DFT results

compound  space group  method  remark  bulk modulus B [GPa]
CaSc2Cu3  P4/mmm  DFT-PBEsol  -  73
ordered Sc0.75In0.125Ga0.125N  R3m  PET-OMat-S+D3(BJ) (machine-learned potential)  -  200
Mg3Sc6HfTi2  Cmmm  DFT-PBEsol  doubtful: it relaxed to a cell whose proportions differ from the given one's by over 8%  61
ZrNiSi  P-62m  DFT-PBEsol  -  174
NaIr2  Fd-3m  HISS  -  175
Lu2Zn2AsSbO2  P4mm  DFT-PBEsol  -  81
PtNi2Si3  P4/mmm  DFT-HSE06  -  191
Ta2MoSi6  C222  DFT-PBEsol  -  204
SrGeN2  I-42d  DFT-r2SCAN  -  121
TiNb2Al9  P-3m1  PET-OMAD-S (machine-learned potential)  -  109
LiAg2Ga3O6  C2/m  DFT-HSE06  -  145
CaIn2O4  Fd-3m  SevenNet-0 (machine-learned potential)  -  120